We ran r2SCAN+rVV10 on a cluster of 3 Co atoms on adsorbate-free Si(100) in the p(2×2) buckled-dimer reconstruction (non-reacted adsorption configuration) (remark: this method missed its lab check; an atom lies within the surface; rests on an intact structure that is metastable against reacting with the surface; the flat form isn't level) and found that its energy of the heaped or upright form less the flat-lying form is 0.24 eV.